Simulation summary

LAK on r2SCAN geometries predicts that an O atom (bonded to 1 In, 1 Ga and 1 Zn; 3.40 Å from the defect) at interstitial H (charge +1; as a hydroxyl; nearest metals Zn at 2.3 Å, Zn at 2.4 Å, In at 2.5 Å, Ga at 2.7 Å and Ga at 3.4 Å) in InGaZnO<sub>4</sub> (amorphous, low density, 5.53 g/cm³) (remark: such values missed their lab check; a learned potential made the glass) has a ¹⁷O QCC (C_Q) of 5.43 MHz.